First-principles data

Task: estimate the PBEsol result for B₅Al₂P₄As₃ [R3m, rhombohedral].
Answer: lowest optical-branch frequency at the BZ center (negative for an imaginary mode) 56.22 cm^-1

Task: estimate the PBEsol result for Mg₂Ni₄AsP₃ [Amm2, orthorhombic].
Answer: lowest optical-branch frequency at the BZ center (negative for an imaginary mode) 71.73 cm^-1

Task: estimate the HSE06 result for HfSiP2 [Pm].
Answer: lowest optical-branch frequency at the BZ center (negative for an imaginary mode) 125.1 cm^-1

Q: What does r2SCAN+D3(BJ) give for seleninyl fluoride (SeOF₂) [P1, triclinic] (under 1 GPa)?
A: The lowest optical-branch frequency at the BZ center (negative for an imaginary mode) is 111.4 cm^-1.